Computed values

OH-terminated amorphous SiO₂ (4.1 OH nm⁻²), O atom (in a molecule with no bond to the surface; bonded to C; accepting an H bond from O) of intact adsorbed CF3COOH, coverage = 0.69/nm2; PBEsol ΔSCF on r2SCAN+rVV10 geometries (remark: not checked against measurements; one small patch, and a learned potential made the glass; the surface is metastable, as it has a lower form); O 1s XPS chemical shift referenced to the O atom bonded to C in the free CF₃COOH molecule -0.75 eV
InGaZnO4 (P2/m), N on O's site next to Si on Ga's site, Ga and Zn ordered in rows, charge +2, on the O site with 2 Ga at 1.90 Å and 2 Zn at 1.99 to 2.34 Å, atom: O with 1 N at 1.59 Å, 1 Si at 1.82 Å and 1 In at 2.24 Å, 1.6 Å from the defect; r2SCAN ΔSCF (remark: such values missed their lab check); O 1s XPS chemical shift vs. the equivalent site in the defect-free crystal 2.00 eV; O 1s core-level binding energy shift relative to the average over O sites in the perfect crystal 1.90 eV; O 1s BE shift due to initial-state effects, relative to the same lattice site in the pristine bulk 1.85 eV; final-state contribution to the O 1s core-level shift relative to the same site in the perfect crystal 0.15 eV
fluorinated monoclinic HfO2(001), with 7.6 bridging F per nm², O atom (bonded to Mo) of intact adsorbed MoO2Cl2, coverage 0.95 per nm²; HSE06 ΔSCF on r2SCAN+rVV10 geometries (remark: not checked against measurements; one of several forms of this termination; the surface is metastable, as it has a lower form; partly dissociated, with a bond stretched by over 18%); O 1s XPS chemical shift referenced to the O atom bonded to Mo in the free MoO₂Cl₂ molecule -0.91 eV
monoclinic HfO₂(010) slab contacted on both sides by TiN(001), with a surplus of 3.7 O atoms nm⁻², O atom (bonded to 1 Ti at 1.96 Å and 2 Hf at 2.02 to 2.04 Å; 0.1 Å from the defect's centre; 1.9 Å into the monoclinic HfO2(010) from the electrode's outer plane) at an O vacancy (2.0 Å into the monoclinic HfO2(010) from the electrode's outer plane) in a stack; PBEsol ΔSCF on r2SCAN geometries (remark: atoms' shifts narrowly missed their lab check; one small model of the interface; includes a wider rearrangement of the stack; atoms move off their sites; the defect has rebonded away from its first site); E_B(O 1s, with defect) − E_B(O 1s, same atom without defect) -0.46 eV; initial-state O 1s binding energy shift relative to the same atom in the defect-free structure -0.16 eV; final-state contribution to the O 1s core-level shift relative to the same atom without the defect -0.30 eV
HfSiO4 on Si(001), O atom (bonded to 3 Hf at 2.05 to 2.22 Å; 7.6 Å into the amorphous HfSiO4 from the interface) in a stack; HSE06 ΔSCF (remark: atoms' shifts narrowly missed their lab check; one small model of the interface); core-level shift (CLS) of O 1s from its mean binding energy at interior sites of the amorphous HfSiO₄ -0.52 eV
amorphous Ga-Zn-O with Ga:Zn = 1:2, O atom (neighbours Ga at 1.80 Å (which has 4 O), Zn at 1.88 Å (4 O), Zn at 1.93 Å (5 O)), melt-quench model no. 2, without defects; HSE06 ΔSCF on r2SCAN geometries (remark: not checked against measurements; a learned potential made the glass); O 1s core-level binding energy shift relative to the O average in the defect-free film -0.48 eV
amorphous In-Ga-Zn oxide (In:Ga:Zn = 2:1:1), O atom (of a hydroxyl; neighbours Zn at 1.91 Å (which has 4 O), Zn at 2.00 Å (3 O); H at 0.979 Å; 0.98 Å from the defect) at interstitial H (charge -1; as a hydroxyl; nearest metals Zn at 2.5 Å, Zn at 2.6 Å, In at 2.6 Å, In at 2.8 Å and Ga at 2.8 Å); LAK ΔSCF on r2SCAN geometries (remark: a learned potential made the glass; metals trap two of the electrons, and in HSE06 such forms are almost never as stable as charge +1; includes a lasting rearrangement of the glass; without the cell's charged background, about 0.2 eV higher per unit of positive charge); O 1s core-level binding energy shift relative to the O average in the defect-free film 0.22 eV
anatase titanium dioxide, aluminum at the titanium position, charge -1, atom: O with 2 Ti at 1.90 Å and 1 Al at 1.92 Å, 1.9 Å from the defect; HSE06 ΔSCF on r2SCAN geometries (remark: such values missed their lab check); E_B(O 1s) − E_B(O 1s, perfect crystal) -0.17 eV
a-In–Ga–Zn–O with cation ratio In:Ga:Zn = 3:2:1, hydroxyl's O at interstitial H (charge -1; with two electrons trapped on metals); r2SCAN ΔSCF (remark: a learned potential made the glass; without the cell's charged background, about 0.2 eV higher per unit of positive charge; some sites may ionize in a larger cell; some sites include a lasting rearrangement of the glass; most sites are probably less stable than at charge +1); avg. ΔBE(O 1s) (8 sites, vs. mean O BE of the defect-free film) 0.96 eV; E_b(O 1s, lowest of 8 sites) − E_b(O 1s, defect-free film mean) 0.41 eV; O 1s core-level binding energy shift relative to the O average in the defect-free film (maximum over 8 sites) 1.28 eV
amorphous In-Ga-Zn oxide (In:Ga:Zn = 1:1:2), O atom (neighbours Ga at 1.84 Å (which has 5 O), Zn at 1.98 Å (4 O), In at 2.11 Å (5 O), In at 2.35 Å (6 O)), defect-free, quenched sample 3; r2SCAN ΔSCF (remark: not checked against measurements; a learned potential made the glass); O 1s core-level binding energy shift relative to the O average in the defect-free film -0.08 eV
cuprite cuprous oxide, nitrogen-vacancy pair (N_O–Vac_O), charge -1, atom: O with 4 Cu at 1.84 to 1.95 Å, 3.4 Å from the defect; r2SCAN ΔSCF (remark: such values missed their lab check); E_B(O 1s) − E_B(O 1s, perfect crystal) -0.80 eV; initial-state contribution to the O 1s core-level shift relative to the perfect crystal -0.67 eV; final-state term of the O 1s CLS (referenced to the defect-free bulk) -0.13 eV
Ga₂O₃ (amorphous), O atom (neighbours Ga at 1.81 Å (which has 3 O), Ga at 1.89 Å (4 O), Ga at 1.97 Å (6 O); 2.83 Å from the defect) at an O vacancy (charge 0; the missing O was bonded to 3 Ga; nearest metals Ga at 1.3 Å, Ga at 1.8 Å, Ga at 1.9 Å, Ga at 3.2 Å and Ga at 3.4 Å); r2SCAN ΔSCF (remark: not checked against measurements; a learned potential made the glass; includes a lasting rearrangement of the glass); O 1s core-level binding energy shift relative to the O average in the defect-free film -0.42 eV